compound	symmetry	system	theory	remark	result
InGaZnO<sub>4</sub>	P2/m, no. 10	P<sub>O</sub>, Ga and Zn ordered in rows, charge +2, spin 1/2, on the O site with 2 Ga and 2 Zn at a mean 2.03 Å, about C1 symmetry, nucleus: O with 1 Ga at 1.96 Å and 3 In at 2.18 to 2.33 Å, 2.77 Å from the atom with the most spin	DD-PBE0 on HSE06 geometries	this charge is never the stable one	isotropic ¹⁷O hyperfine constant A<sub>iso</sub> -9.65 MHz; A<sub>dip</sub>(¹⁷O) (A∥ = A<sub>iso</sub> + 2A_dip) -6.25 MHz; e²qQ/h for ¹⁷O -1.66 MHz; integrated spin magnetization in the atom's Voronoi volume 0.036 electrons
SiBr4 adsorbed on a free monolayer of MoS2	-	coverage 0.72 per nm², intact	HSE06-D3//r²SCAN+rVV10	not checked against measurements	ΔE<sub>ads</sub> (negative means binding) -0.79 eV
Si(001)-(2×1) surface terminated with hydrogen except at the reaction site	-	band of the antisymmetric B-Cl stretch of Cl bonded to B (one mode per cell) at the reacting site after the step BCl3(g) → BCl2* + Cl* (at the two atoms of one dimer (bare Si and bare Si)), cell area 2.4 nm²	r²SCAN+rVV10	the product may have lower forms	bond length averaged over the stretching bonds 1.747 Å; Cartesian IFC between the bonded atoms in the bond direction 17.4 eV/Å²
charge-compensated Mg-doped tetragonal HfO<sub>2</sub> (P42/nmc) with Mg on 3.12% of cation sites and vacancies on 1.56% of O sites	-	on a (001) polar-phase template at -2% epitaxial strain, in its own energetically favored orientation, one Hf<sub>31</sub>MgO<sub>63</sub> quasirandom configuration	r²SCAN+rVV10	-	effective coordination of Mg atoms 5.0; average first-shell bond length of Mg 2.070 Å; effective coordination of Hf atoms 6.5; average first-shell bond length of Hf 2.123 Å; effective coordination of O atoms 3.3; average first-shell bond length of O 2.122 Å
gas-phase addition of BCl<sub>3</sub> to WO<sub>2</sub>Cl<sub>2</sub> to form WO(BCl<sub>2</sub>O)Cl<sub>3</sub>	-	-	ωB97X-D3(BJ)	-	d(B–Cl) of the broken bond in the product 3.41 Å; residual B···Cl Mayer bond order in the product after cleavage of that bond 0.00; length of the newly formed W–Cl bond in the product 2.29 Å; W-Cl Mayer BO (bond formed, product) 1.11; length of the newly formed B–O bond in the product 1.34 Å; B-O Mayer BO (bond formed, product) 1.33
Ti<sub>2</sub>AlN	P6<sub>3</sub>/mmc, no. 194	cobalt diffusion by exchange with a vacancy, substituting for Al, as a complex with a vacant Al site	r²SCAN	this method missed its lab check; diffusion in real samples may be far faster	Q with thermal equilibrium vacancies (relative to bulk Al) 4.13 eV
wurtzite AlN with 41.7% Sc on the cation sublattice	-	(0001) film, +1% biaxial strain, one Al<sub>28</sub>Sc<sub>20</sub>N<sub>48</sub> SQS	LDA	not checked against measurements	unit-cell edge length a 3.335 Å; unit-cell edge c 4.728 Å
bare Ru(0001) surface	-	reaction [CHO2]* + Ru(tmm)(CO)3 → [CHO2]Ru(tmm)(CO)2* + CO (Ru(tmm)(CO)3 = tricarbonyl(trimethylenemethane)ruthenium) at a full inhibitor layer of HCOOH (bound by HCOOH → CHO2* + ½ H2; 7.6 per nm²), less one molecule per cell,, in-plane cell area 1.57 nm², pressure of the gas 10 Pa	transition-state theory on optB88-vdW//r²SCAN+rVV10	not checked against measurements; from a constrained structure, not a true saddle; the final products' energy is unknown; with estimated vibrations	log10 of the site-normalized net reaction rate in s⁻¹ at 150 °C, with competing channels neglected -22.3; log10 of the site-normalized net reaction rate in s⁻¹ at 250 °C, with competing channels neglected -18.3; log10 of the site-normalized net reaction rate in s⁻¹ at 350 °C, with competing channels neglected -15.5
α-cristobalite SiO<sub>2</sub>(101) with 4.9 Q3 silanols (single Si-OH) per nm²	-	reaction O-Sn(NMe2)3* → O-Sn(NMe2)(NMeCH2)* + HNMe2 (hydrogen transfer between ligands; following O-H* + Sn(NMe2)4 → O-Sn(NMe2)3* + HNMe2; the grafted Sn is bonded to one O of the surface), 1.63 nm² surface cell	rev-vdW-DF2//r²SCAN+rVV10	not checked against measurements; a lower path may exist; other bonds change too	activation energy of the reverse reaction starting from the adsorbed products 2.15 eV
layer of atomically adsorbed oxygen on the (110) face of tetragonal MoSi<sub>2</sub> terminated by molybdenum and silicon	-	surface cell area 1.25 nm²	rev-vdW-DF2	-	work function of the adsorbate-covered surface at 0.8 per nm² 4.52 eV; adsorbate Bader charge, averaged over the adlayer, at 0.8 adsorbates/nm² -1.51 e; work function of the adsorbate-covered surface at 2.4 per nm² 4.68 eV; adsorbate Bader charge, averaged over the adlayer, at 2.4 adsorbates/nm² -1.51 e; work function of the adsorbate-covered surface at 5.6 per nm² 5.02 eV; adsorbate Bader charge, averaged over the adlayer, at 5.6 adsorbates/nm² -1.54 e
gaseous Rh(iPr-amd)	-	name: (N,N'-diisopropylacetamidinato)rhodium	PBE0-D3(BJ)//ωB97X-D3(BJ)	not checked against measurements; a ground state's spin is unsure	vertical IE 6.15 eV; IE_ad 5.96 eV; adiabatic electron affinity 0.45 eV; first VDE of the corresponding monoanion 0.60 eV
wurtzite Al0.75Sc0.25N with P on 2.08% of the anion sites	-	stress-free, one quasi-random Al36Sc12PN47 cell, single domain	r²SCAN+rVV10	this method missed its lab check	piezoelectric coefficient d<sub>33</sub> 14.0 pm/V; piezoelectric coefficient d<sub>31</sub> -5.1 pm/V; piezoelectric coefficient d<sub>15</sub> -2.4 pm/V; film piezoelectric modulus d33,f under substrate clamping, along c 8.84 pm/V
SiH<sub>2</sub>I<sub>2</sub>* → SiH<sub>2</sub>I* + I* on the Si-terminated TaSi<sub>2</sub>(10-12) surface	-	-	harmonic transition-state theory on RPBE//rev-vdW-DF2	it probably has a faster way to split	log10 of the rate constant of the forward reaction in s⁻¹ at 200 °C 12.7; log10 of the rate constant of the forward reaction in s⁻¹ at 300 °C 12.6; log10 of the rate constant of the forward reaction in s⁻¹ at 400 °C 12.5; log₁₀ of the surface reaction probability per collision from the gas phase at 300 °C -5.1
a-HfO<sub>2</sub> (6.7 OH/nm²)	-	reaction O-H* + Ru(EtCp)2 → O-Ru(EtCp)* + EtCpH (Ru(EtCp)2 = bis(ethylcyclopentadienyl)ruthenium) at a full inhibitor layer of butylphosphonic acid (bound by BuPO3H2 + OH* → PC4H10O3* + H2O; 3.3 per nm²), 1.19 nm² supercell	ωB97M-V//r²SCAN+rVV10	not checked against measurements; one patch of a glass that a learned potential made	saddle-point energy relative to the isolated reactants 2.88 eV; transition-state energy relative to the adsorbed state 3.82 eV; E<sub>TS</sub>(inhibited) − E<sub>TS</sub>(uninhibited), each at its best site 1.97 eV; reaction energy from the separated reactants to the adsorbed products 2.83 eV; reaction energy between isolated reactants and isolated products 2.00 eV
TiCl4 adsorbed on amorphous Al2O3 with 7.2 OH per nm²	-	coverage 0.90 per nm², intact	rev-vdW-DF2//r²SCAN+rVV10	not checked against measurements; one small patch, and a learned potential made the glass; the surface is metastable, as it has a lower form	ΔE<sub>ads</sub> (negative means binding) -1.27 eV
a free-standing (101) film of 5 cation layers cut from tetragonal (P42/nmc) Hf0.5Zr0.5O2	-	indexed on a 3.6 × 3.6 × 5.2 Å cell, Hf and Zr in alternate planes, with 1 HCl taken up on each face per 45 Å² cell	r²SCAN+rVV10	not checked against measurements; sensitive to the arrangement of H; the k-mesh can miss a band edge	average ionization potential of the two surfaces 7.63 eV; electron affinity E<sub>vac</sub> − E<sub>C</sub> (avg. of both sides) 3.24 eV; theoretical band gap E<sub>g</sub> (counting any surface states) 4.4 eV